First-principles data

Compound	Symmetry	Case	Method	Atomic magnetic moment of aluminum [Bohr magnetons]	V_rel [Å3]	d_min(Al-Ti) [Å]	d_min(Al-Si) [Å]
Ti5Si3	P63/mcm, no. 193	single additional Al atom, occupying a Si site after displacing its Si atom	r2SCAN	0	16.6	2.65	2.92